## ZnGeSe2 [P4mm]
r2SCAN+rVV10 results
volume: 23.7 Å^3/atom

## Ti2SeS [Pmm2]
SevenNet-l3i5 (machine-learned potential) results
volume: 16.4 Å^3/atom

## WMoTa2S8 [P3m1], at 1 GPa
PBE+D3(BJ) results
volume: 17.7 Å^3/atom

## Mn2CoPd [P4/mmm], -2% uniaxial strain along [001]
SevenNet-l3i5 (machine-learned potential) results
volume: 13.5 Å^3/atom